Simulation summary

HSE06 run on KLuSe2 (P-3m1, #164) finished: a-axis length = 4.102 Å, unit cell dimension c = 7.836 Å, density = 5.409 g/cm^3, mean nearest-neighbour (NN) spacing = 2.965 Å, avg. distance from Se to its 3 NNs = 2.841 Å
r²SCAN run on Ga2Li2Se3Te (C2, #5), biaxial ε∥ = +2%, (010) plane finished: a-axis length = 12.74 Å, length of lattice vector b = 5.813 Å, unit cell dimension c = 6.184 Å, density = 4.240 g/cm^3, mean nearest-neighbour (NN) spacing = 2.488 Å, shortest Li nearest-neighbour distance = 2.561 Å
r²SCAN run on O6PdPt2Sr (Cmmm, #65) finished: a-axis length = 7.347 Å, length of lattice vector b = 10.41 Å, unit cell dimension c = 3.219 Å, density = 9.176 g/cm^3, mean nearest-neighbour (NN) spacing = 2.056 Å, shortest Pd nearest-neighbour distance = 2.026 Å
r²SCAN run on Ba3LaO4 (C2/m), -1.5% biaxial strain in the (001) plane finished: a-axis length = 12.57 Å, length of lattice vector b = 3.748 Å, unit cell dimension c = 6.760 Å, density = 6.524 g/cm^3, mean nearest-neighbour (NN) spacing = 2.574 Å, shortest La nearest-neighbour distance = 2.502 Å
r²SCAN run on Ge2HfNi2Pd (P4mm, #99), biaxial ε∥ = +2%, (001) plane finished: a-axis length = 3.837 Å, unit cell dimension c = 6.062 Å, density = 10.19 g/cm^3, mean nearest-neighbour (NN) spacing = 2.453 Å, shortest Pd nearest-neighbour distance = 2.514 Å, longest Pd–neighbour distance in the first coordination sphere = 3.342 Å
r²SCAN run on CaIrLaNi (Amm2, #38) finished: a-axis length = 4.141 Å, length of lattice vector b = 4.167 Å, unit cell dimension c = 10.68 Å, density = 7.752 g/cm^3, mean nearest-neighbour (NN) spacing = 2.713 Å
HSE06 run on Li2MnSe4Sn (I-4, #82) finished: a-axis length = 5.969 Å, unit cell dimension c = 11.55 Å, density = 4.061 g/cm^3, mean nearest-neighbour (NN) spacing = 2.548 Å, shortest Mn nearest-neighbour distance = 2.558 Å, longest Mn–neighbour distance in the first coordination sphere = 2.558 Å; vs experimental value: Li2MnSe4Sn (orthorhombic): density = 4.126 g/cm³ (calculated from X-ray cell)
HSE06 run on InLiSe3Zn (P1, #1) finished: a-axis length = 13.76 Å, length of lattice vector b = 4.126 Å, unit cell dimension c = 5.885 Å, density = 4.661 g/cm^3, mean nearest-neighbour (NN) spacing = 2.485 Å, avg. distance from Zn to its 4 NNs = 2.482 Å